- 4H-carborundum, vacancy–As defect pair (Va_C–As_Si), 4H polytype, charge 0, spin 1/2, on the hexagonal site of Si and the quasi-cubic site of C, about Cs symmetry, nucleus: C with 4 Si at 1.87 to 1.90 Å, 1.88 Å from the atom with the most spin, mean of 2 alike: HSE06 carbon-13 contact hyperfine coupling 27.0 MHz, b(¹³C) (where A∥ = a + 2b) 3.50 MHz, Voronoi spin population of the atom 0.041 electrons, PAW-sphere s spin population of the atom 0.004 electrons, N_p↑ − N_p↓ in the atom's PAW sphere 0.016 electrons